DFT results

Tl2AgBr3Cl in Amm2; r2SCAN+rVV10; me* 1.90 m_e
Cu2HgGeTe2Se2 in C2; HSE06 with spin–orbit coupling; me* 0.07 m_e
RaAg2SnS4 in #23; r2SCAN+rVV10; me* 0.31 m_e
Li2HgZnCl6 in #146; r2SCAN meta-GGA; me* 0.54 m_e
Zn2Mn(PO4)2 in #2; r2SCAN+U; me* 0.45 m_e
Na3Cu3As2 in #166; r2SCAN meta-GGA; me* 0.18 m_e
AgCoF5 in #12; r2SCAN+U; me* 4.80 m_e
K2OsI2Cl4 in #12; r2SCAN+rVV10; me* 1.90 m_e
NaAgCaF4 in #74; r2SCAN meta-GGA; me* 0.70 m_e
sodium tetrachlorogallate in #19; r2SCAN+rVV10; me* 0.59 m_e
RbAuTe in #51; r2SCAN+rVV10; me* 0.41 m_e
CsNa2Au3Sb2 in R-3m; r2SCAN+rVV10; me* 0.19 m_e